DFT results

At the r2SCAN meta-GGA level, Rh$_5$Pt$_4$Zn in Pmmm, orthorhombic shows a reflectance (450 nm) of 73 %, a reflectance (550 nm) of 77 %, a reflectance (633 nm) of 79 % and a reflectance (650 nm) of 79 %.

At the r2SCAN meta-GGA level, SrNi4In in F-43m shows a reflectance (450 nm) of 40 %, a reflectance (550 nm) of 59 %, a reflectance (633 nm) of 68 % and a reflectance (650 nm) of 69 %.

According to r2SCAN meta-GGA, YPt$_2$Ge in Cmcm, orthorhombic has a reflectance (450 nm) of 49 %, a reflectance (550 nm) of 48 %, a reflectance (633 nm) of 48 % and a reflectance (650 nm) of 48 %.

At the r2SCAN meta-GGA level, CaZr$_2$Pd$_9$ in P4/mmm, tetragonal shows a reflectance (450 nm) of 61 %, a reflectance (550 nm) of 62 %, a reflectance (633 nm) of 59 % and a reflectance (650 nm) of 58 %.

At the r2SCAN meta-GGA level, Ba$_3$Pd$_2$Al$_9$ in Immm, orthorhombic shows a reflectance (450 nm) of 55 %, a reflectance (550 nm) of 55 %, a reflectance (633 nm) of 55 % and a reflectance (650 nm) of 54 %.

At the r2SCAN meta-GGA level, Sm$_2$Pd$_2$Cd in P4/mbm, tetragonal shows a reflectance (450 nm) of 45 %, a reflectance (550 nm) of 48 %, a reflectance (633 nm) of 51 % and a reflectance (650 nm) of 53 %.

According to r2SCAN meta-GGA, Sc$_2$MgAg in Fm$\bar{3}$m, cubic has a reflectance (450 nm) of 46 %, a reflectance (550 nm) of 49 %, a reflectance (633 nm) of 42 % and a reflectance (650 nm) of 41 %.

According to r2SCAN meta-GGA, Y$_5$Pt$_2$Bi in I4/mcm, tetragonal has a reflectance (450 nm) of 38 %, a reflectance (550 nm) of 40 %, a reflectance (633 nm) of 50 % and a reflectance (650 nm) of 51 %.